Calculated properties

Rb(UO2)2(C2O4)2(OH)·2H2O in P21/m by r2SCAN+U -> hole mass (along [10−1]) 1.3 m_e
LiGa(NH2)4 in P21 by r2SCAN+rVV10 -> hole mass (along b) 1.4 m_e, hole mass (at 2° from c) 3.4 m_e, hole mass (at 2° from the normal to the bc plane) 7.2 m_e
tetragonal Tl₃Ge₂Cl₇ in I4/mmm by r2SCAN+rVV10 -> hole mass (in the ab plane) 0.12 m_e
orthorhombic InNpO₄ in Cmmm by r²SCAN -> hole mass (along c) 4.9 m_e
rhombohedral yttrium orthoaluminate in R3̄c by r²SCAN -> hole mass (in the ab plane) 3.0 m_e, hole mass (along c) 0.57 m_e
monoclinic BiMgS₂Br in C2/m by r²SCAN -> hole mass (along b) 1.4 m_e, hole mass (along a) 1.7 m_e, hole mass (normal to the ab plane) 2.3 m_e
triclinic BaHgP₂O₇ in P1̄ by r²SCAN -> hole mass (at 3° from the normal to the bc plane) 0.93 m_e, hole mass (at 3° from [011]) 13 m_e
trigonal SrVTeO₆ in P3̄1c by r²SCAN -> hole mass (in the ab plane) 5.2 m_e